## low-density non-crystalline InGaZnO4 (mass density 4.75 g/cm³), O atom (bonded to 1 In and 2 Ga; 3.91 Å from the defect) at an O vacancy holding one H (charge -1; as H on metal; the missing O was bonded to 1 In and 3 Zn; nearest metals Zn at 1.7 Å, In at 2.0 Å, Zn at 2.3 Å, Zn at 3.1 Å and Zn at 3.2 Å)
HSE06 on r2SCAN geometries results
remark: such values missed their lab check; a learned potential made the glass; it may ionize in a larger cell; metals trap two of the electrons, and in HSE06 such forms are almost never as stable as charge +1
oxygen-17 quadrupolar coupling C_Q: 5.23 MHz